Calculated properties

PBEsol run on MoWO₆ (P4mm), at 3 GPa (remark: doubtful) finished: minimum distance from O to its nearest neighbors = 1.718 Å
r2SCAN run on Sb2O5 (P21/c) finished: minimum distance from O to its nearest neighbors = 1.881 Å, d_max from O to its first coordination shell = 2.148 Å
PBEsol run on InGaO3 (Cm) finished: minimum distance from O to its nearest neighbors = 1.872 Å, d_max from O to its first coordination shell = 2.187 Å
PBE run on hafnium titanate (Pc) finished: minimum distance from O to its nearest neighbors = 1.844 Å, d_max from O to its first coordination shell = 2.181 Å